Computed values

With PBE, we obtain for the V_La (q = 0) defect in tetragonal InPt4La [I-4m2, tetragonal] (under +1% of biaxial strain in the (001) plane, 24-atom cell, from the pure elements) (remark: doubtful: it includes the strain energy of another functional's geometry) a formation enthalpy of 2.91 eV. With MACE-MPA-0+D3(BJ) (machine-learned potential), we obtain for the O_i (q = 0) defect in monoclinic Al5GaN6 [Cm, monoclinic] (36-atom cell, from the pure elements) a formation enthalpy of 1.18 eV. Calculations on the V_N (q = 0) defect in hexagonal YBe2N2Br [P-6m2, hexagonal] (24-atom cell, from the pure elements) with PBE yield a formation enthalpy of 2.67 eV. With rSCAN, we obtain for the V_Ga (q = 0) defect in orthorhombic GaScMgO4 [Imma, orthorhombic] (28-atom cell, from the pure elements) (remark: doubtful: it includes the strain energy of another functional's geometry) a formation enthalpy of 9.32 eV. Calculations on a neutral I vacancy in gamma-CuI [F-43m] (32-atom cell, Cu-rich) with LDA yield a formation enthalpy of 2.24 eV. Calculations on a neutral Si vacancy in Co4GeSi3 [R3] (32-atom cell, from the pure elements) with r2SCAN yield a formation enthalpy of 1.88 eV. Calculations on the Sn_i (q = 0) defect in monoclinic SnAl4Cu4Pd [Cm, monoclinic] (30-atom cell, from the pure elements) with PET-MAD-S 1.6 (machine-learned potential) yield a formation enthalpy of 2.66 eV. With PBEsol, we obtain for the Cu_In (q = 0) defect in trigonal AlInCu2O4 [P-3m1, trigonal] (32-atom cell, from the pure elements) a formation enthalpy of 2.11 eV. Calculations on the V_Mo (q = 0) defect (site 1 of 2) in monoclinic Mo2Nb2Se5Te3 [Pm, monoclinic] (24-atom cell, from the pure elements) with PBE+D3(BJ) yield a formation enthalpy of 3.69 eV. With PBE+D3(BJ), we obtain for the V_Cd (q = 0) defect (11-fold site) in γ-brass Cd8Au5 (26-atom cell, Cd-rich) (remark: doubtful: it includes the strain energy of another functional's geometry) a formation enthalpy of 0.68 eV. Calculations on a neutral Zr-on-Ni antisite in ZrNi2 [Fd-3m] (24-atom cell, Ni-rich) with PBE yield a formation enthalpy of 2.21 eV. With PBEsol, we obtain for the V_Li (q = 0) defect in cubic perovskite BaLiH3 (40-atom cell, from the pure elements) a formation enthalpy of 3.19 eV.